Computed values

| crystal | system | method | remark | Ti 2p binding energy shift with respect to the same atom without the defect [eV] |
|---|---|---|---|---|
| TiN(111)/HfO2(001)/TiN(111) heterostructure with HfO2 in the monoclinic phase | Ti atom (bonded to 3 N at 2.01 to 2.10 Å and 2 O at 2.02 to 2.19 Å; 2.0 Å from the defect's centre; in the electrode's outer plane) at an O vacancy (0.9 Å outside the electrode's outer plane) in a stack | r²SCAN ΔSCF | atoms' shifts narrowly missed their lab check; one small model of the interface | -0.34 |